DFT results

r²SCAN predicts that a Zn atom (neighbours O at 1.94, 2.01 and 2.03 Å; H at 1.67 Å; nearest metal In at 2.95 Å; 1.67 Å from the defect) at interstitial H (charge -1; as H on metal; nearest metals Zn at 1.7 Å, In at 2.0 Å, Ga at 2.7 Å, In at 3.2 Å and In at 3.3 Å) in In-Ga-Zn oxide (amorphous, 2:1:1 metal atomic ratio) (remark: such values missed their lab check; a learned potential made the glass; usually not the lowest form at this charge; the sign means little, as η is near 1) has a quadrupole coupling C_Q of ⁶⁷Zn of -22.1 MHz and a field-gradient asymmetry η of 0.93.
r²SCAN predicts that an O atom (bonded to 1 In, 2 Ga and 1 Zn; 3.91 Å from the defect) at an O vacancy (charge 0; the missing O was bonded to 2 In and 1 Zn; nearest metals In at 1.6 Å, In at 1.9 Å, Zn at 3.4 Å, Zn at 3.4 Å and Zn at 3.5 Å) in underdense amorphous InGaZnO4 of density 5.53 g/cm³ (remark: not checked against measurements; a learned potential made the glass; with the core hole its sign may differ) has an initial-state O 1s binding-energy shift (relative to its element's mean in the defect-free film) of 0.15 eV and an initial-state O 1s binding-energy shift (relative to the same atom without the defect) of 0.21 eV.
transition-state theory on rev-vdW-DF2//r²SCAN+rVV10 gives the reaction [C2H3O2]* + Mo(CO)6 → [C2H3O2]Mo(CO)5* + CO at a full inhibitor layer of acetic acid (bound by AcOH → C2H3O2* + ½ H2; 7.4 per nm²), less one molecule per cell, on bare W(110) (1.48 nm² cell, gas at 10 Pa) (remark: not checked against measurements; a lower path may exist; with estimated vibrations) a Arrhenius activation energy of the reaction from the adsorbed state (250 °C) of 2.01 eV, a log10 of the rate constant of the reaction from the adsorbed state in s⁻¹ (250 °C) of -9.3, a log10 of the reverse rate constant in s⁻¹ (250 °C) of 3.9 and a log10 of the reaction probability per collision (250 °C) of -23.9.
rev-vdW-DF2//r²SCAN+rVV10 gives O adsorbed on clean Al(100), coverage 6.3 nm⁻² (1.27 nm² cell) (remark: a rebuilt layer, which a real surface needn't reach; r2SCAN+rVV10 missed its lab check on level shifts) a work function of 4.10 eV and a change in work function from the unmodified surface of -0.34 eV.
r²SCAN on HSE06 geometries gives the point defect Li_i in m-HfO2 (charge 0, spin 1/2, about C1 symmetry, nucleus: Hf with 7 O at 2.03 to 2.25 Å, 3.65 Å from the atom with the most spin) (remark: hardly checked against measurements for such a metal; this charge is never the stable one; the orbital term is left out, and may be large; the isotropic part lacks core polarization) an isotropic ¹⁷⁷Hf hyperfine coupling a of 7.46 MHz and an axial ¹⁷⁷Hf hyperfine coupling b (A∥ = a + 2b) of -0.33 MHz.
PBEsol ΔSCF on r²SCAN geometries gives Ga on Zr's site next to a vacancy of O in monoclinic ZrO2 [P21/c] (charge +1, on the O site with 3 Zr at 2.05 to 2.16 Å, atom: Ga with 5 O at 1.92 to 2.27 Å, part of the defect) (remark: such values missed their lab check, which had only other elements) a core-level Ga 2p binding-energy shift (relative to Ga on Zr's site at charge -1) of 0.52 eV.
ωB97M-V//ωB97X-D3(BJ) gives the gas-phase dissociative ionization e⁻ + TiCl2(NEt2) → TiCl(NEt2)⁺ + Cl + 2 e⁻ (remark: not checked against measurements) a thermochemical threshold energy at 0 K of 11.07 eV.
HSE06 gives the (B_Si + V_N) complex in beta-N4Si3 (in its lowest form at each charge) (remark: not checked against measurements) a transition level above the valence band top at a hydrostatic volume change of -1.5% (+2/0) of 1.043 eV, a transition level above the valence band top at a hydrostatic volume change of +1.5% (+2/0) of 1.242 eV, a transition level above the valence band top at -2% biaxial strain in the (001) plane (+2/0) of 0.823 eV, a transition level above the valence band top at +2% biaxial strain in the (001) plane (+2/0) of 1.484 eV, a transition level above the valence band top at -1% strain under uniaxial stress along [100] in the most favourable orientation (+2/0) of 1.067 eV and a transition level above the valence band top at +1% strain under uniaxial stress along [100] in the most favourable orientation (+2/0) of 1.172 eV.
r²SCAN+rVV10 gives a surface Mo atom (bonded to 10 Mo, and to 2 C and W of the adsorbate; level with the adsorbate-free surface's top heavy atom) beside the adsorbed product of the step W(CO)5* → W(CO)4* + CO* (earlier: W(CO)6 dissociates at its bond to CO) on bare Mo(110) (coverage 0.89 per nm²) (remark: the product may have lower forms) a shortest bond length Mo-Mo of 2.57 Å, a longest bond length Mo-Mo of 3.27 Å, a shortest bond length Mo-C (to the adsorbate) of 2.14 Å, a longest bond length Mo-C (to the adsorbate) of 2.31 Å and a bond length Mo-W (to the adsorbate) of 2.63 Å.
scalar-relativistic Hartree-Fock gives an isolated pair of neutral V and Rb atoms (lowest electronic state found, relative to the separate atoms) (remark: not checked against measurements) an interaction energy (2 Å apart) of 4.783 eV, an interaction energy (2.2 Å apart) of 3.024 eV, an interaction energy (2.4 Å apart) of 2.025 eV, an interaction energy (2.6 Å apart) of 1.416 eV and an interaction energy (2.8 Å apart) of 1.018 eV.
r²SCAN+rVV10//rev-vdW-DF2 gives the reaction cyclo[CCCHCHCH]* → CCHCHCHC* on Al-terminated Al3Ti(110) (remark: the same calculation in rev-vdW-DF2 missed its lab check) an activation barrier from the adsorbed reactant of 0.64 eV.
TASK predicts that an N dangling bond (backed by two Si) near the interface of SiO2 on Si3N4 (model 2) (0.9 Å into the amorphous Si3N4 from interface 2) (remark: one site in one model; the glass itself may hold the carrier; the same calculation in HSE06 missed its lab check) has a transition level above valence band of amorphous Si3N4 (0/-1) of 0.50 eV.
r²SCAN + Boltzmann transport with a constant mean free path gives Ga6LaPd [P4/mmm] (r2SCAN structure) (remark: this method missed its lab check; so anisotropic that a polycrystal's value can lie far from the mean) an ordinary weak-field Hall coefficient at 295 K (negative if electron-like) (field along a) of 8.21 ×10⁻¹⁰ m³/C, an ordinary weak-field Hall coefficient at 295 K (negative if electron-like) (field along c) of 3.16 ×10⁻¹⁰ m³/C and an ordinary weak-field Hall coefficient at 295 K (negative if electron-like) (averaged over directions) of 6.53 ×10⁻¹⁰ m³/C.
binary-encounter-Bethe (BEB) theory on Hartree-Fock orbitals with an ωB97M-V threshold predicts that gaseous MoCp2Br (name: bromobis(cyclopentadienyl)molybdenum) (remark: not checked against measurements; its ionization threshold is unsure; Hartree-Fock's electronic state may differ from DFT's) has a total electron-impact ionization cross section at 50 eV of 29.9 Å², a total electron-impact ionization cross section at 70 eV of 31.1 Å², a total electron-impact ionization cross section at 100 eV of 30.0 Å², a total electron-impact ionization cross section at 200 eV of 23.5 Å², a total electron-impact ionization cross section at 500 eV of 13.6 Å² and a total electron-impact ionization cross section at 1000 eV of 8.24 Å².
scalar-relativistic r²SCAN predicts that a single gas-phase pair of neutral Mo and Xe atoms (lowest electronic state found) has an energy of the next electron configuration found above the lowest (2.2 Å apart) of 0.12 eV and an energy of the next electron configuration found above the lowest (2.4 Å apart) of 0.65 eV.
PBEsol gives the NbSi2/O/NbSi2 stack ((0001)-oriented C40 leads, 3.3 O atoms/nm²) (listed from the bottom up, close-packed rows parallel) (remark: the same calculation in r2SCAN missed its lab check; an idealized interface; the parted faces rebuild; a lower structure may exist) a work of separation (at the weakest cut) of 3.47 J/m².